Formula, Case, Functional, Remark, Result
TMS-functionalized α-cristobalite SiO2(101) with 2.4 O-TMS and 2.4 OH per nm², "C atom (in a molecule with no bond to the surface; bonded to 3 H and C) of intact adsorbed Si(nPr)(OMe)3, coverage 0.61 × 10¹⁴ cm⁻²", r²SCAN+rVV10, one of several forms of this termination, d_C-H 1.09 angstrom; d_C-C 1.52 angstrom; vertical position with respect to the top non-H surface atom prior to adsorption 2.8 angstrom
"HfO2(-111) (monoclinic, clean surface)", "C atom (in C9H21O3Ti; bonded to H, O and 2 C; one of 3 alike) of the adsorbed product of the step Ti(OiPr)4 → Ti(OiPr)3* + OiPr*, coverage 0.76 × 10¹⁴ cm⁻²", r²SCAN+rVV10, the product may have lower forms, d_C-H 1.09 angstrom; d_C-O 1.45 angstrom; d_C-C 1.51 angstrom; vertical position with respect to the top non-H surface atom prior to adsorption 2.1 angstrom